First-principles data

When an atomically thin sheet of GaSF (space group Pnnm) (layer count 2) is calculated with PBEsol+D3, the ionization potential is 8.55 eV. We ran DFT-r2SCAN on sulfur substituting for oxygen (4-fold site) in La$_{2}$Ni$_{2}$O$_{5}$ (space group C2/c) (1 in every 20 substituted) and found that its net spin moment of the cell is 8 μB and its largest spin moment on one atom is 1.593 μB. We ran TASK on a (010) thin film of ZrRuIn (~12 Å thick ({001} of the parent tetragonal lattice), outermost In replaced by Cd) and found that its work function is 3.20 eV. When the (11-20) surface of CoNi3 (space group P-6m2) (3.7 Å film) is calculated with DFT-r2SCAN, the work function is 4.27 eV.